Simulation summary

r2SCAN run on C54-TiSi2(010)/Si(001) (remark: an idealized interface; this method failed its lab check) finished: barrier height for electrons (Φ_B,n) = 0.27 eV, φ_B,p = 0.51 eV
r2SCAN with hybrid band edges run on amorphous Mg2Nb2O7 on GaAs (remark: a learned potential made the glass; this method failed its lab check) finished: conduction band offset E_c(insulator) − E_c(semiconductor) = 1.038 eV, valence band offset E_v(semiconductor) − E_v(insulator) = 3.412 eV
r2SCAN with HSE06 band edges run on YB2/AlGaN2(0001) Schottky junction (remark: this method failed its lab check) finished: n-type barrier height = 0.67 eV, p-type barrier height = 3.51 eV
r2SCAN+rVV10 with HSE06 band edges run on Pm-3m ScAl3(100) on C2/c SrAl4O7(100) (remark: this method failed a lab check: a barrier's change between two metals on one substrate) finished: n-type barrier height = 0.88 eV, p-type barrier height = 4.71 eV
r2SCAN with HSE06 band edges run on ZrPd3/6H-SiC(000-1) Schottky junction (remark: this method failed its lab check) finished: n-type barrier height = 1.09 eV, p-type barrier height = 1.81 eV
r2SCAN+rVV10 with HSE06 band edges run on Pnma NiGe(011) on Pna21 MgGeN2(100) (remark: this method failed a lab check: a barrier's change between two metals on one substrate) finished: n-type barrier height = 1.67 eV, p-type barrier height = 2.49 eV
r2SCAN+rVV10 with HSE06 band edges run on interface between Ir(111) and rutile-structured GeO2(100) finished: n-type barrier height = 0.55 eV
r2SCAN with HSE06 band edges run on PdSn/GaP(001) Schottky junction (remark: this method failed its lab check) finished: n-type barrier height = 1.29 eV, p-type barrier height = 0.94 eV
r2SCAN with HSE06 band edges run on Cr/ZnO(0001) Schottky junction (remark: this method failed its lab check) finished: n-type barrier height = -0.20 eV, p-type barrier height = 2.70 eV
r2SCAN with HSE06 band edges run on VNi2/β-Ga2O3(010) Schottky junction (remark: this method failed its lab check) finished: n-type barrier height = 0.40 eV, p-type barrier height = 3.79 eV
r2SCAN+rVV10 with HSE06 band edges run on interface between Co(0001) and ZnO(11−20) finished: n-type barrier height = 0.07 eV
r2SCAN with HSE06 band edges run on ScGa on GaN(0001) (remark: this method failed its lab check) finished: n-type barrier height = 0.61 eV, p-type barrier height = 2.55 eV